{"compound": "ordered Ag3Al0.5In1.5", "space_group": "Cm, No. 8", "method": "GGA-PBEsol", "mean distance from the In site to its 12 nearest neighbours [Å]": 3.015}
{"compound": "InMoW2Se3", "space_group": "P2_1/m, No. 11", "method": "r²SCAN", "mean distance from the In site to its 12 nearest neighbours [Å]": 3.559}
{"compound": "Ti4In2Sn5Ge", "space_group": "Cm", "method": "r²SCAN", "mean distance from the In site to its 12 nearest neighbours [Å]": 3.109}
{"compound": "AgCuIn4", "space_group": "C2/m, No. 12", "method": "r²SCAN", "mean distance from the In site to its 12 nearest neighbours [Å]": 3.219}